{"compound": "Cs2TlCrF6", "space_group": "#225", "method": "PBEsol+SOC", "largest on-site spin moment [Bohr magnetons]": 2.795, "maximum magnitude of the site-projected orbital moment [Bohr magnetons]": 0.043}